Calculated properties

Q: What does PET-MAD-S 1.6 (machine-learned potential) give for ScGaN₂ in P2/m?
A: The formation energy is -1.18 eV/atom.

Task: estimate the DFT (PBEsol) result for a neutral zinc vacancy defect (site 2 of 2) in MgZn₃O₄ in Amm2 (32-atom supercell, referenced to the pure elements).
Answer: formation energy 5.66 eV

Q: What does DFT (PBEsol) give for the (10-11) surface of Ba2N in R-3m (10.1 Å film)?
A: The work function is 2.07 eV.

Task: estimate the PBE0@PBE result for a film, in (11-20) orientation, of CsKBr₂ (approx. thickness 7 Å, Na instead of the outermost Cs).
Answer: electron affinity 1.58 eV

Q: What does MACE-MPA-0 (machine-learned potential) give for Ge substituting for Al in TiNbRu4Al2 in R-3m (1 in 8)?
A: The substitution energy is 0.36 eV.

Task: estimate the HSEsol result for a (100) slab of Pb₄Se₃Te in C2/m (21.4-Å-thick slab).
Answer: calculated band gap 0.93 eV

Task: estimate the revPBE result for Sb substituting for In in LaIn3 in Pm-3m (8.33% Sb).
Answer: density of states within about 0.4 eV of the Fermi level 0.520 states/eV per atom

Q: What does SCAN give for a 2D slab of In₅GaTe₅Se (remark: doubtful: it includes the strain energy of another functional's geometry)?
A: The formation energy is -0.40 eV/atom.

Q: What does DFT (PBEsol) give for a neutral Li interstitial in Ge3Si3N8 in P-6 (28-atom cell, from the pure elements)?
A: The formation energy is 1.24 eV.

Q: What does hybrid DFT (HSE06) give for a (110) slab of B1 PbS (6.4-Å-thick slab)?
A: The work function is 4.42 eV.
Experimentally, PbS (Fm-3m) has a work function of 4.8 eV.

Task: estimate the PET-OMat-S (machine-learned potential) result for Cd4SeS2Te in Pm.
Answer: transverse speed of sound in a polycrystal 1.778 km/s and elastic Debye temperature 192.7 K

Q: What does DFT (PBE) give for a neutral carbon vacancy defect in YNbC₂ in R-3m (28-atom supercell, referenced to the pure elements)?
A: The formation energy is 0.10 eV.

Task: estimate the PBE+D3(BJ) result for a neutral copper vacancy defect in CuAgAl₂Se₄ in I-4 (32-atom supercell, referenced to the pure elements) (remark: doubtful: it includes the strain energy of another functional's geometry).
Answer: formation energy 0.45 eV

Task: estimate the DFT (r2SCAN) result for substitutional carbon on the nitrogen site in w-InN (site fraction 1/18).
Answer: lattice constant a 3.551 Å, lattice constant c 5.755 Å, mean distance from the doped site to its 4 nearest neighbours 2.172 Å and change in volume per atom 0.473 %

Q: What does DFT (r2SCAN) give for Sn₄C₃Ge in R3m?
A: The calculated band gap is 0.00 eV.

Q: What does DFT (PBEsol) give for HfSnGe₂O₈ in P2/m?
A: The formation energy is -2.19 eV/atom.

Q: What does WC give for substitutional titanium on the scandium site in Sc₂O₂S in P6₃/mmc (25% Ti doping)?
A: The net spin moment of the cell is 0.952 μB and the largest spin moment on one atom is 1.045 μB.

Task: estimate the RPBE result for a (100) film of Pt2GeSi (about 7 Å thick (on the ordered crystal's own axes)).
Answer: work function 4.60 eV

Q: What does DFT (LDA) give for a (111) slab of diamond cubic Si in Fd-3m (15.8 Å layer with hydrogen surface passivation)?
A: The ionization potential is 4.83 eV.

Task: estimate the SevenNet-l3i5 (machine-learned potential) result for a neutral hydrogen vacancy defect (11-fold site) in cotunnite-type CaH₂ (48-atom supercell, H-rich conditions).
Answer: formation energy 0.72 eV

Q: What does DFT (LDA) give for β-Ge₃N₄ in P6₃/m?
A: The formation energy is -0.47 eV/atom.
In experiments on Ge3N4 (phase not stated), the formation enthalpy is -15.7 kcal/mol (298 K).

Task: estimate the DFT (LDA) result for a 2D slab of PbGeBr₂I₂ in P2/m (1 monolayer).
Answer: ionization potential 6.48 eV

Task: estimate the HSE06@PBE result for InAlO₃ in P6₃/mmc.
Answer: calculated band gap 3.99 eV

Q: What does DFT (PBEsol) give for a (11-20) slab of TlIn in R-3m (10.4-Å-thick slab)?
A: The calculated band gap is 0.00 eV.
In experiments on bulk TlIn (phase not stated), the band gap is 0 eV (a metal, no gap).